Computed values

DD-r²SCANH run on Al4In3P4As3 (R3m), at 1 GPa finished: calculated energy gap = 1.75 eV
r2SCAN run on Zr2Ti3VO2 (Imm2), -1.2% uniaxial strain along [010] finished: calculated energy gap = 0.00 eV